Calculated properties

r2SCAN+rVV10 predicts that the reaction Mo(cht)(CO)2* + H2 → Mo(cht)(CO)(H2)* + CO (with further changes of bonds) on amorphous HfO2 with 6.7 OH/nm² after Mo(cht)(CO)3 → Mo(cht)(CO)2* + CO (1.19 nm² periodic slab model) (remark: one patch of a glass that a learned potential made; the precursor's own reaction is doubtful; the reference surface relaxed to a lower form; the surface rearranged as it relaxed) has a transition-state Bader charge of the reacting Mo atom of 1.30 e and a transition-state Bader charge of the reacting C atom of 1.16 e. r2SCAN+rVV10 gives the reaction MoO2(acac)2 → MoO2(acac)* + acac* (MoO2(acac)2 = bis(acetylacetonato)dioxomolybdenum) on bare TiN(100) slab (1.78 nm² periodic slab model) (remark: the saddle may be that of another motion) a transition-state Bader charge of the reacting Mo atom of 1.91 e. r2SCAN+rVV10 gives the reaction CH3O3S* → CH3O2S* + O* at a full inhibitor layer of methanesulfonic acid (bound by MeSO3H → CH3SO3* + ½ H2; 5.9 per nm²) on bare Mo(110) surface (1.54 nm² periodic slab model) a transition-state Bader charge of the reacting Mo atom of 0.30 e, a transition-state Bader charge of the reacting S atom of 2.41 e and a transition-state Bader charge of the reacting O atom of -0.87 e.